Calculated properties

Formula & Space group & Case & Theory & Remark & Result \\
\hline
Ti3IrCo2 & P-3m1 & (10-10) surface, 7.3 Å film & BEEF-vdW & - & density of states within about 0.2 eV of the Fermi energy 0.823 states/eV per atom; near-E_F spin polarization 11.87 % \\
In2AlAs2Sb & Cm & (010) surface, 6.5 Å film & DFT-HSE06 & - & conduction band minimum below the vacuum level 4.4 eV \\
RhIr2(001) surface & Immm, orthorhombic & d_slab = 16.2 Å & DFT-PBEsol & - & vacuum work function 5.0 eV \\
Mo2WO8 & P-3m1, trigonal & two-dimensional crystal, 2-layer slab & rev-vdW-DF2 & - & vacuum work function 6.1 eV \\
ZrP2O7 & Pnnm & (001) surface, 8.2 Å film & DFT (LDA) & doubtful: it includes the strain energy of another functional's geometry & surface energy σ 1.4 J/m2 \\
SnIn9Mg2 & P4/mmm, tetragonal & neutral Vac_In center (site 4 of 4), 24-atom host supercell, chemical potentials taken from the elemental phases & DFT-r2SCAN & - & formation enthalpy 0.3 eV \\
Zn4Ag4TaSc7 & C2/m, monoclinic & distant pair & DFT-PBEsol & - & density of states within about 0.4 eV of the Fermi energy 0.902 states/eV per atom; binding energy E_b of the defect pair (negative for attraction) -0.008 eV \\
NiLaN & P42/mmc, tetragonal & O_N center, 1 of 8 replaced & r2SCAN+rVV10 & - & density of states within about 0.4 eV of the Fermi energy 0.474 states/eV per atom \\
GaAl4P2As3 & I-4m2 & - & DFT-PBEsol & doubtful & CBM effective mass 0.32 m_e \\
Cs2SeF4Cl2(101) surface & I4/m, tetragonal & d_slab = 11.6 Å & DFT (LDA) & doubtful: it includes the strain energy of another functional's geometry & surface energy σ 0.1 J/m2 \\
Cr2AuSe4 & Fd-3m & - & DFT-HSE06 & - & density of states within about 0.4 eV of the Fermi energy 0.274 states/eV per atom; near-E_F spin polarization 23.96 %; maximum spin magnetic moment on a single atom 3.150 μ_B \\
CoFePI & Pmm2, orthorhombic & two-dimensional crystal, 2-layer slab & rev-vdW-DF2 & - & density of states within about 0.2 eV of the Fermi energy 0.621 states/eV per atom \\